Calculated properties

We ran r²SCAN+U on LaY7Cr8Te8O48 (P-1) and found that its density is 5.51 g/cm³ and its energy above competing phases is 3 meV/atom.
We ran r2SCAN on a neutral vacant oxygen site in HOSm (F4̄3m) (remark: 4f moments left out) and found that its change of the net moment by a vacancy is 0.00 μB.
When the (101̄7) face of AuN₄Ti₅ (P6₃/mmc) is calculated with r2SCAN, the surface energy is 2.1 J/m².
When the (100) face of Ga₇Pt₄Y₃ (C2/m) is calculated with r²SCAN+rVV10, the work function is 3.8 eV.